When α-GeTe is calculated with HSE06 + spin-orbit coupling, the S_undoped(300 K) with DOS scattering is -405 uV/K, the S_undoped(600 K) with DOS scattering is -151 uV/K and the S_undoped(900 K) with DOS scattering is -43 uV/K.